Simulation summary

Q: What does PBEsol (partly with r2SCAN force constants) + T-matrix and Boltzmann transport give for an erbium atom occupying a silicon lattice site (Er$_{\mathrm{Si}}$) in 4H-carborundum (space group #186) (1×10²⁰ defects per cm³ on Si k sites of the 4H polytype, +1 charge state, 2 unpaired electrons each, excluding scattering by free carriers) (remark: the same calculation in r2SCAN missed its lab check on dopants that give free carriers; leaves out scattering by the defect's spin or reorientation; rough, as its electronic state depends on the k-points; sensitive to a small gap between the defect's levels)?
A: The mean phonon-defect scattering rate from the mass change alone (2 THz) is 3.2 ns⁻¹, the mean phonon-defect scattering rate from the mass change alone (3 THz) is 36 ns⁻¹, the mean phonon-defect scattering rate from the mass change alone (4 THz) is 500 ns⁻¹, the mean phonon-defect scattering rate from the mass change alone (6 THz) is 120 ns⁻¹, the mean phonon-defect scattering rate from the mass change alone (8 THz) is 60 ns⁻¹ and the mean phonon-defect scattering rate from the mass change alone (12 THz) is 67 ns⁻¹.

Q: What does PBEsol (partly with r2SCAN force constants) + T-matrix and Boltzmann transport give for Ni on C's site in C (space group Fd-3m) (charge +2, no free-carrier scattering, 1e20 defects/cm³) (remark: the same calculation in r2SCAN missed its lab check on dopants that give free carriers; from a small supercell, whose images affect the defect strongly)?
A: The mean phonon-defect scattering rate from the mass change alone (4 THz) is 0.88 ns⁻¹, the mean phonon-defect scattering rate from the mass change alone (6 THz) is 6.8 ns⁻¹, the mean phonon-defect scattering rate from the mass change alone (8 THz) is 48 ns⁻¹, the mean phonon-defect scattering rate from the mass change alone (12 THz) is 310 ns⁻¹, the mean phonon-defect scattering rate from the mass change alone (16 THz) is 81 ns⁻¹ and the mean phonon-defect scattering rate from the mass change alone (24 THz) is 77 ns⁻¹.

Q: What does HSE06 (partly with r2SCAN force constants) + T-matrix and Boltzmann transport give for an antimony atom occupying a tellurium lattice site (Sb$_{\mathrm{Te}}$) in zincblende zinc telluride (charge -1, defect conc. 1E20 cm-3, w/o free-carrier scattering) (remark: the same calculation in r2SCAN missed its lab check on dopants that give free carriers; the change in the bonds probably reaches beyond the atoms calculated)?
A: The mean phonon-defect scattering rate from the mass change alone (0.5 THz) is 0.00020 ns⁻¹, the mean phonon-defect scattering rate from the mass change alone (1 THz) is 0.0047 ns⁻¹, the mean phonon-defect scattering rate from the mass change alone (1.5 THz) is 0.055 ns⁻¹ and the mean phonon-defect scattering rate from the mass change alone (2 THz) is 0.075 ns⁻¹.

Q: What does r2SCAN + T-matrix and Boltzmann transport give for a sodium atom occupying an indium lattice site (Na$_{\mathrm{In}}$) in bixbyite diindium trioxide (1 × 10²⁰ cm⁻³ defects in the -2 charge state on C2 indium sites, excluding phonon scattering by free carriers) (remark: this method missed its lab check on dopants that give free carriers; the change in the bonds probably reaches beyond the atoms calculated)?
A: The mean phonon-defect scattering rate from the mass change alone (0.5 THz) is 0.0098 ns⁻¹, the mean phonon-defect scattering rate from the mass change alone (1 THz) is 0.15 ns⁻¹, the mean phonon-defect scattering rate from the mass change alone (1.5 THz) is 0.69 ns⁻¹, the mean phonon-defect scattering rate from the mass change alone (2 THz) is 2.0 ns⁻¹, the mean phonon-defect scattering rate from the mass change alone (3 THz) is 9.5 ns⁻¹ and the mean phonon-defect scattering rate from the mass change alone (4 THz) is 33 ns⁻¹.